Formula; Space group; Theory; Result
hexagonal ZnLuNi; P6̄2m, No. 189; SevenNet-l3i5 (machine-learned potential); mean atomic volume 17 Å^3/atom
cubic Be₄Se₃O; P4̄3m, No. 215; PBEsol; "directionally averaged hole effective mass (harmonic mean) 0.459 m_e; Voigt–Reuss–Hill shear modulus 66.14 GPa; aggregate Young's modulus Y (VRH) 161.9 GPa; maximum phonon frequency at Γ (simulation cell) 646.0 cm^-1; energy relative to the composition-weighted average of BeSe and BeO in their F4̄3m forms 251.7 meV/atom; VRH Poisson's ratio 0.224"